First-principles data

Q: What does transition-state theory on rev-vdW-DF2//r2SCAN+rVV10 (no better than guessing on published processes) give for the initial uptake of RuO4 with no inhibitor on bare Ru(0001) versus β-Si3N4(0001) with 6.0 Si-H and 6.0 NH per nm² (precursor partial pressure 10 Pa) (remark: this method missed its lab check on sticking probabilities; first steps on ideal surfaces, not a film's selectivity; this approach missed its lab check on selectivity; uptake on Ru(0001) may be too high)?
A: The log10 of the uptake rate on Ru(0001) over that on H-terminated Si3N4 (150 °C) is 1.5, the log10 of the uptake rate on Ru(0001) over that on H-terminated Si3N4 (250 °C) is 1.8 and the log10 of the uptake rate on Ru(0001) over that on H-terminated Si3N4 (350 °C) is 1.9.